Computed values

Be3N2 [#160], temperature: 300, bands: hse06, carriers: electrons, doping: 19 by perturbation theory (r²SCAN) -> electronic permittivity, as AMSET was given it 4.5
BiInTe [Pnma], temperature: 600, bands: hse06, carriers: electrons, doping: 19 by perturbation theory (r²SCAN) -> electronic permittivity, as AMSET was given it 13.3
MgSb2 [#98], temperature: 600, bands: hse06, carriers: electrons, doping: 19 by perturbation theory (r²SCAN) -> electronic permittivity, as AMSET was given it 13.8
CaAl2Si2-type BaCd2As2 [P-3m1] by perturbation theory (r²SCAN) -> electronic permittivity, as AMSET was given it 11.7
AgGaAl2Sb2Te2 [#115], temperature: 900, bands: hse06, carriers: electrons, doping: 19 by perturbation theory (r²SCAN) -> electronic permittivity, as AMSET was given it 9.7
ordered HgAs0.5P1.5 [#7], temperature: 600, bands: hse06, carriers: holes, doping: 19 by perturbation theory (r²SCAN) -> electronic permittivity, as AMSET was given it 12.3
AgCuSiTe3 [#9], temperature: 600, bands: hse06, carriers: holes, doping: 19 by perturbation theory (r²SCAN) -> electronic permittivity, as AMSET was given it 12.9
NaMgBi [P4/nmm], temperature: 900, bands: hse06, carriers: holes, doping: 19 by perturbation theory (r²SCAN) -> electronic permittivity, as AMSET was given it 9.8
MgAs2P2 [P41212], temperature: 900, bands: hse06, carriers: electrons, doping: 19 by perturbation theory (r²SCAN) -> electronic permittivity, as AMSET was given it 10.1
LuCuO3 [#62] by perturbation theory (r²SCAN+U) -> electronic permittivity, as AMSET was given it 8.7
Te7S2 [C2], temperature: 300, bands: hse06, carriers: electrons, doping: 19 by perturbation theory (r²SCAN) -> electronic permittivity, as AMSET was given it 18.5
SrZn2Sb2 [Pnma], temperature: 300, bands: hse06, carriers: holes, doping: 19 by perturbation theory (r²SCAN) -> electronic permittivity, as AMSET was given it 15.4
Zr3Pt3Sb4 [#220] by perturbation theory (r²SCAN) -> electronic permittivity, as AMSET was given it 26.2
Ca3AlSb3 [#62] by perturbation theory (r²SCAN) -> electronic permittivity, as AMSET was given it 10.3
In2GaAlSiTe4 [#1], temperature: 600, bands: hse06, carriers: electrons, doping: 19 by perturbation theory (r²SCAN) -> electronic permittivity, as AMSET was given it 9.4
La3CuO6 [#10] by perturbation theory (r²SCAN+U) -> electronic permittivity, as AMSET was given it 5.4
SrCu2SiTe4 [#121], temperature: 600, bands: hse06, carriers: electrons, doping: 19 by perturbation theory (r²SCAN) -> electronic permittivity, as AMSET was given it 8.9
Se2S [#5], temperature: 900, bands: hse06, carriers: electrons, doping: 19 by perturbation theory (r²SCAN) -> electronic permittivity, as AMSET was given it 6.6
Sr2GeI2 [#11], temperature: 600, bands: hse06, carriers: electrons, doping: 19 by perturbation theory (r²SCAN) -> electronic permittivity, as AMSET was given it 6.4
LiAg3Ni2O6 [#12], temperature: 600, bands: hse06, carriers: electrons, doping: 19 by perturbation theory (r²SCAN+U) -> electronic permittivity, as AMSET was given it 12.4
AgHg2AlTe4 [#121], temperature: 300, bands: hse06, carriers: holes, doping: 19 by perturbation theory (r²SCAN) -> electronic permittivity, as AMSET was given it 10.5
Cu3Au3Nb2Se8 [#160], temperature: 600, bands: hse06, carriers: holes, doping: 19 by perturbation theory (r²SCAN) -> electronic permittivity, as AMSET was given it 7.4
SiTe2 [#122], temperature: 900, bands: hse06, carriers: electrons, doping: 19 by perturbation theory (r²SCAN) -> electronic permittivity, as AMSET was given it 7.6
Ag3NSeO3 [#161] by perturbation theory (r²SCAN) -> electronic permittivity, as AMSET was given it 5.1